| Formula | System | Theory | Shortest distance from the molecule's O to the surface's W [Å] | Δz of the precursor's Mo from the undisturbed layer's top heavy atom, positive above it [Å] | Bader charge of the adsorbate [e] |
|---|---|---|---|---|---|
| bare W(110) surface | Mo(CO)6 adsorbed on a full inhibitor layer of aniline (bound by aniline → C6H6N* + ½ H2; 2.0 per nm²), 1.48 nm² of surface per supercell | r²SCAN+rVV10 | 2.20 | 3.0 | -0.33 |